{"compound": "Zr₂GeSiO₈", "space_group": "I-4", "system": "uniaxially strained by -3.6% along [001]", "method": "rigid-ion Morse (force field)", "energy difference ΔE with respect to the unstrained lattice [meV atom⁻¹]": 16.13, "uniaxial stress (tension positive) [GPa]": -14.63}
{"compound": "NdNi₃C", "space_group": "Pm-3m", "system": "under an applied pressure of 3 GPa", "method": "DFT-PBEsol", "magnetic moment [μB/atom]": 0.5}